DFT results

Crystal, Case, Functional, Result
m-hafnium oxide, "Co at an interstitial site (Co(i)), charge state +2, total spin 1/2, approximate point group Ci (-1)", DD-PBE0 on HSE06 geometries, net unpaired spin on all cobalt atoms combined 1.00 electrons; net unpaired spin on all hafnium atoms combined 0.00 electrons; net unpaired spin on all oxygen atoms combined 0.00 electrons
monoclinic gallium oxide, "Co-for-Ga substitution (Co(Ga)), net charge +1, electron spin 1/2, host Ga site with 6 bonds to O averaging 2.00 Å, symmetry close to Cs", PBEsol on HSE06 geometries, net unpaired spin on all cobalt atoms combined 0.69 electrons; net unpaired spin on all gallium atoms combined 0.00 electrons; net unpaired spin on all oxygen atoms combined 0.31 electrons